First-principles data

KHg2AlS4 (space group I222) by PBEsol => static permittivity 11
BaMgZrSe4 (space group P4/nbm), +1.6% biaxial strain in the (001) plane by HSE06 => calculated smallest direct gap 3.447 eV, energy relative to the unstrained cell 2.504 meV/atom, mean in-plane stress, positive in tension 0.745 GPa